Simulation summary

formula, symmetry, theory, formation energy from the elements [eV per atom], expt.
beryllium carbonate, "P6_3/m, no. 176", r2SCAN+rVV10, -1.95, BeCO3 (phase not stated): formation enthalpy -1025.1 kJ/mol (298.15 K)
Cu2Si2S5, "P1, no. 1", HSEsol, -0.61, -